DFT results

According to HSE06, Be on Ga's site next to P on N's site in wurtzite GaN (P63mc) (charge 0, spin 1/2, about Cs symmetry, nucleus: Ga with 3 N at 1.92 to 1.94 Å and 1 P at 2.24 Å, 2.24 Å from the atom with the most spin, mean of 2 alike) (remark: the isotropic part lacks core polarization) has a ⁶⁹Ga isotropic hyperfine coupling of -39.0 MHz and a Ga-69 dipolar hyperfine constant A_dip (A∥ = A_iso + 2A_dip) of 4.62 MHz.